DFT results

Task: estimate the PET-OMat-S (machine-learned potential) result for rorisite (CaFCl) [P4/nmm] (-3% equibiaxial strain in (001)).
Answer: ΔE vs. the undeformed cell 6.043 meV/atom and average in-plane stress (tensile positive) -1.200 GPa

Task: estimate the CHGNet 0.3.0 (machine-learned potential) result for rock-salt BaS [Fm-3m] (-2.4% biaxial strain in the (110) plane, other dimensions held).
Answer: ΔE vs. the undeformed cell 11.01 meV/atom and average in-plane stress (tensile positive) -2.272 GPa

Task: estimate the DFT-PBEsol result for hexagonal lithium arsenide [P6_3/mmc] (under uniaxial strain of +3% in the [0001] direction).
Answer: ΔE vs. the undeformed cell 3.830 meV/atom and uniaxial stress (tension positive) 2.463 GPa

Task: estimate the DFT-r2SCAN result for chalcopyrite-type LiPN2 (under uniaxial strain of -1% in the [100] direction).
Answer: ΔE vs. the undeformed cell 0.645 meV/atom and uniaxial stress (tension positive) -2.051 GPa

Task: estimate the PET-OMAD-S (machine-learned potential) result for trigonal SrZn2Sb2 [P-3m1] (+1.5% equibiaxial strain in (0001)).
Answer: ΔE vs. the undeformed cell 3.171 meV/atom and average in-plane stress (tensile positive) 1.226 GPa

Q: What does PET-MAD-S 1.6 (machine-learned potential) give for D022 NbAl3 [I4/mmm] (+2% uniaxial strain along [110])?
A: The ΔE vs. the undeformed cell is 5.304 meV/atom and the uniaxial stress (tension positive) is 5.243 GPa.

Q: What does SevenNet-0 (machine-learned potential) give for SrAlGeH [P3m1] (+2% biaxial strain in the (0001) plane)?
A: The ΔE vs. the undeformed cell is 3.887 meV/atom and the average in-plane stress (tensile positive) is 1.516 GPa.

Task: estimate the RPBE+D3 result for zinc-blende ZnS (sheared by +6.75% between the [001] and [110] axes).
Answer: ΔE vs. the undeformed cell 12.36 meV/atom and shear stress 3.009 GPa

Q: What does PBE+D3 give for gallium antimonide-I (+1.5% (110) biaxial strain, out-of-plane dimension fixed)?
A: The ΔE vs. the undeformed cell is 4.403 meV/atom and the average in-plane stress (tensile positive) is 1.678 GPa.

Task: estimate the DFT-r2SCAN result for trigonal AlB2N2P [P3m1] (-3% (0001) biaxial strain, out-of-plane dimension fixed).
Answer: ΔE vs. the undeformed cell 29.45 meV/atom and average in-plane stress (tensile positive) -17.17 GPa

Task: estimate the EAM (force field) result for tetra-auricupride (AuCu) (+1% equibiaxial strain in (001)).
Answer: ΔE vs. the undeformed cell 0.444 meV/atom and average in-plane stress (tensile positive) 0.458 GPa

Task: estimate the GFN1-xTB (tight binding) result for zinc-blende aluminum arsenide (-1.5% equibiaxial strain in (001)).
Answer: ΔE vs. the undeformed cell 2.472 meV/atom and average in-plane stress (tensile positive) -1.259 GPa

Q: What does PET-OMat-S (machine-learned potential) give for Li [Im-3m] (-2.25% biaxial strain in the (111) plane)?
A: The ΔE vs. the undeformed cell is 1.875 meV/atom and the average in-plane stress (tensile positive) is -0.668 GPa.

Task: estimate the DFT-PBEsol result for cubic cadmium telluride [F-43m] (+3% equibiaxial strain in (001)).
Answer: ΔE vs. the undeformed cell 7.139 meV/atom and average in-plane stress (tensile positive) 1.140 GPa

Task: estimate the PET-MAD-S 1.6 (machine-learned potential) result for D022 titanium trialuminide (under uniaxial strain of -0.8% in the [001] direction).
Answer: ΔE vs. the undeformed cell 0.588 meV/atom and uniaxial stress (tension positive) -1.499 GPa

Task: estimate the PET-OMat-S (machine-learned potential) result for GaAlBAs3 [P3m1] (+3% biaxial strain in the (11-20) plane).
Answer: ΔE vs. the undeformed cell 18.21 meV/atom and average in-plane stress (tensile positive) 4.566 GPa